DFT results

Task: estimate the r2SCAN meta-GGA result for tetragonal CaNi4Sn2 in I4/mcm.
Answer: average Bader charge of Ca 1.39 e, average Bader charge of Ni -0.40 e and average Bader charge of Sn 0.11 e

Task: estimate the r2SCAN meta-GGA result for hexagonal GdZnAl in P63/mmc.
Answer: average Bader charge of Gd 1.36 e, average Bader charge of Zn -1.30 e and average Bader charge of Al -0.05 e

Q: What does r2SCAN+rVV10 give for triclinic C7H13O8N in P1?
A: The average Bader charge of C is 0.97 e, the average Bader charge of H is 0.33 e, the average Bader charge of O is -1.24 e and the average Bader charge of N is -1.12 e.

Q: What does r2SCAN meta-GGA give for orthorhombic VCrB3 in Cmcm?
A: The average Bader charge of V is 1.09 e, the average Bader charge of Cr is 1.11 e and the average Bader charge of B is -0.74 e.

Task: estimate the r2SCAN meta-GGA result for rhombohedral Li8TaNb7O24 in R3.
Answer: average Bader charge of Li 0.91 e, average Bader charge of Ta 3.02 e, average Bader charge of Nb 2.88 e and average Bader charge of O -1.27 e

Q: What does r2SCAN meta-GGA give for tetragonal WPt6In in P4/mmm?
A: The average Bader charge of W is 1.43 e, the average Bader charge of Pt is -0.42 e and the average Bader charge of In is 1.07 e.

Task: estimate the r2SCAN meta-GGA result for Ba2Sr2Pd3 in C2/m.
Answer: average Bader charge of Ba 1.13 e, average Bader charge of Sr 1.17 e and average Bader charge of Pd -1.53 e

Task: estimate the r2SCAN meta-GGA result for cubic Ba2Mg6PdZn in Fm-3m.
Answer: average Bader charge of Ba 0.95 e, average Bader charge of Mg 1.05 e, average Bader charge of Pd -4.57 e and average Bader charge of Zn -3.62 e

Task: estimate the r2SCAN meta-GGA result for Ca3Pd2Pt in Cmmm.
Answer: average Bader charge of Ca 1.35 e, average Bader charge of Pd -1.23 e and average Bader charge of Pt -1.58 e

Q: What does r2SCAN meta-GGA give for La4NiAg3 in Pmm2?
A: The average Bader charge of La is 1.23 e, the average Bader charge of Ni is -1.27 e and the average Bader charge of Ag is -1.22 e.

Q: What does r2SCAN+rVV10 give for C6H10N6O4 in P-1?
A: The average Bader charge of C is 1.44 e, the average Bader charge of H is 0.44 e, the average Bader charge of O is -1.26 e and the average Bader charge of N is -1.33 e.

Q: What does r2SCAN meta-GGA give for Pt2AgIn in P4/mmm?
A: The average Bader charge of Pt is -0.56 e, the average Bader charge of Ag is 0.14 e and the average Bader charge of In is 0.99 e.